formula & system & functional & remark & slab energy in excess of the bulk crystal and free NH$_3$ at 0 K, divided by the total area of both surfaces [J m-2] & total energy referenced to the bulk monoclinic (P21/c) crystal and isolated NH$_3$ molecules at T = 0 K [meV per cation] \\
\hline
free-standing (001) slab of polar orthorhombic (Pca21) ZrO$_2$ with 6 cation layers & polar axis c, each side gains 2 NH$_3$ for every 27 Å² cell, face names follow the film's polarization when cut & r2SCAN+rVV10 & not checked against measurements; the film left that phase as it relaxed, and what it became depends on the search & 0.516 & 178.0 \\